DFT results

| Crystal | Symmetry | Functional | Imaginary part of the interband dielectric function at 0.5 eV | Imaginary part of the interband dielectric function at 0.75 eV | Imaginary part of the interband dielectric function at 1 eV | Imaginary part of the interband dielectric function at 1.25 eV | Imaginary part of the interband dielectric function at 1.5 eV | Imaginary part of the interband dielectric function at 2 eV |
|---|---|---|---|---|---|---|---|---|
| Au<sub>4</sub>Zn<sub>2</sub>Sn<sub>3</sub> | C2/m | r²SCAN | 111 | 82 | 63 | 48 | 41 | 23 |
| Pd3PtAu4 | I4/mmm | r²SCAN | 36 | 32 | 29 | 25 | 21 | 15 |